{"compound": "SnGeSi2O8", "space_group": "Cmmm", "system": "at 5 GPa", "method": "DFT-PBEsol", "longest distance from O to its first shell of neighbours [Å]": 2.195, "change in volume [%]": -1.914}
{"compound": "Au2O3", "space_group": "Fdd2", "system": "at 4 GPa", "method": "DFT-PBEsol", "longest distance from O to its first shell of neighbours [Å]": 2.048, "change in volume [%]": -3.943}
{"compound": "HfV2O6", "space_group": "C222", "method": "DFT-PBE", "longest distance from O to its first shell of neighbours [Å]": 1.950}
{"compound": "ordered Mg0.25Zn0.75O", "space_group": "Amm2", "system": "+0.75% uniaxial strain along [001]", "method": "DFT-PBE", "longest distance from O to its first shell of neighbours [Å]": 2.050, "mean transverse strain [%]": -0.210}
{"compound": "KLaHfTiO6", "space_group": "Pmm2", "system": "+2.4% biaxial strain in the (100) plane", "method": "DFT-PBEsol", "longest distance from O to its first shell of neighbours [Å]": 2.195, "strain normal to the (100) plane [%]": -1.304}
{"compound": "OsSnO", "space_group": "Pmn2_1", "system": "-1.2% biaxial strain in the (001) plane", "method": "DFT-PBEsol", "longest distance from O to its first shell of neighbours [Å]": 2.210}
{"compound": "Mg2Zn3O5", "space_group": "Imm2", "method": "DFT-PBEsol", "longest distance from O to its first shell of neighbours [Å]": 1.984}
{"compound": "TiWO5", "space_group": "Pmn2_1", "system": "+0.5% biaxial strain in the (001) plane", "method": "DFT-PBEsol", "longest distance from O to its first shell of neighbours [Å]": 1.999, "strain normal to the (001) plane [%]": -0.394}
{"compound": "In2GeSiO7", "space_group": "Cm", "system": "+2.4% biaxial strain in the (010) plane", "method": "DFT-PBE", "longest distance from O to its first shell of neighbours [Å]": 1.777, "strain normal to the (010) plane [%]": -2.606}
{"compound": "CrVO4-III", "system": "-1% uniaxial strain along [001]", "method": "DFT-PBE", "longest distance from O to its first shell of neighbours [Å]": 2.006, "mean transverse strain [%]": 0.198}
{"compound": "MgCdZn2O4", "space_group": "Amm2", "system": "+2.4% biaxial strain in the (001) plane", "method": "DFT-PBE", "longest distance from O to its first shell of neighbours [Å]": 2.268, "strain normal to the (001) plane [%]": -2.298}
{"compound": "SiO2", "space_group": "Ima2", "system": "+1.5% biaxial strain in the (100) plane", "method": "DFT-PBEsol", "longest distance from O to its first shell of neighbours [Å]": 1.622, "strain normal to the (100) plane [%]": -1.438}